At the DFT (PBEsol) level, the neutral point defect As_In in indium gallium arsenide InGaAs2 [P3m1, No. 156] (periodic cell with 36 atoms) shows a mean outward displacement of first-shell atoms from the defect site of -0.013 Å and a largest host-atom relaxation distance of 0.072 Å.
According to DFT (PBEsol), the neutral point defect Se_Pb in tin lead selenide SnPbSe2 [P4/mmm, No. 123] (periodic cell with 32 atoms) has a mean outward displacement of first-shell atoms from the defect site of -0.073 Å and a largest host-atom relaxation distance of 0.074 Å.
According to DFT (PBEsol), the neutral point defect As_Sb (site 1 of 3) in GaIn5As3Sb3 [Pm, No. 6] (periodic cell with 24 atoms) has a mean outward displacement of first-shell atoms from the defect site of -0.116 Å and a largest host-atom relaxation distance of 0.144 Å.
According to DFT (PBE), the neutral point defect Fe_Bi (site 1 of 2) in scandium bismuth iron oxide ScBi2FeO6 [R3, No. 146] (periodic cell with 30 atoms) has a mean outward displacement of first-shell atoms from the defect site of -0.229 Å and a largest host-atom relaxation distance of 0.408 Å.
According to DFT-LDA, the neutral point defect Hf_Ta in hafnium tantalum carbide HfTaC2 [R-3m, No. 166] (periodic cell with 28 atoms) has a mean outward displacement of first-shell atoms from the defect site of 0.030 Å and a largest host-atom relaxation distance of 0.031 Å.
According to DFT (PBEsol), the neutral point defect V_Si (site 2 of 4) in cobalt nickel silicide CoNiSi4 [P-1, No. 2] (periodic cell with 36 atoms) has a mean outward displacement of first-shell atoms from the defect site of -0.007 Å and a largest host-atom relaxation distance of 0.049 Å.
According to DFT (PBE), the neutral point defect V_Na (site 2 of 2) in MgNa2SiO4 [Pc, No. 7] (periodic cell with 32 atoms) has a mean outward displacement of first-shell atoms from the defect site of 0.126 Å and a largest host-atom relaxation distance of 0.234 Å.
At the DFT (PBE) level, the neutral point defect V_Zr in hafnium zirconium nitride HfZrN2 [P4/mmm, No. 123] (periodic cell with 32 atoms) shows a mean outward displacement of first-shell atoms from the defect site of 0.042 Å and a largest host-atom relaxation distance of 0.057 Å.